First-principles data

crystal & system & theory & remark & O 1s XPS chemical shift referenced to the O atom bonded to Ru in the free RuO$_4$ molecule [eV] \\
\hline
bare amorphous InGaZnO4 & O atom (bonded to Ru, and to In of the surface) of intact adsorbed RuO4, coverage 0.86 per nm² & PBEsol ΔSCF on r²SCAN+rVV10 geometries & not checked against measurements; one small patch, and a learned potential made the glass; less sure, as electrons probably drifted into a level that the hole pulls down & -3.02 \\